HfZrO4 (hafnium zirconate) (Pc), Al_Hf-Ti_Hf pair, polar orthorhombic phase, Hf and Zr in alternate (001) planes, charge 0, spin 1/2, about C1 symmetry, nucleus: O with 1 Ti at 1.84 Å, 1 Zr at 2.26 Å and 1 Hf at 2.37 Å, 2.77 Å from the atom with the most spin by HSE06 (remark: a lower, rearranged state exists) → net p spin on the atom (in its PAW sphere) 0.029 electrons